Rb2PN5 (space group Fmmm) | r2SCAN meta-GGA | ⟨d_NN⟩ for P: 1.509 Å